DFT results

| Crystal | Space group | Functional | Remark | Energy of mixing from CsK3Au2Bi2 and CsRb3Au2Bi2 in the Pm structure [meV/atom] |
|---|---|---|---|---|
| CsRbK$_2$Au$_2$Bi$_2$ | Pm, monoclinic | AM05 | doubtful: it includes the strain energy of another functional's geometry | 4.764 |